{"formula": "ThIrSb", "sg": "F-43m", "case": "gap: HSE06, wavelength: 589, thickness: 500", "xc": "HSE06 (with PBE's spin-orbit coupling added)", "theoretical excess of the least direct gap over the band gap with spin-orbit coupling [eV]": 0.00}
{"formula": "Pb(SCN)Cl", "sg": "P-1", "case": "gap: HSE06, wavelength: 589, thickness: 500", "xc": "HSE06 (with PBE's spin-orbit coupling added)", "theoretical excess of the least direct gap over the band gap with spin-orbit coupling [eV]": 0.07}
{"formula": "In3PS2", "sg": "P3m1", "case": "gap: HSE06, wavelength: 589, thickness: 500", "xc": "HSE06 (with PBE's spin-orbit coupling added)", "theoretical excess of the least direct gap over the band gap with spin-orbit coupling [eV]": 0.00}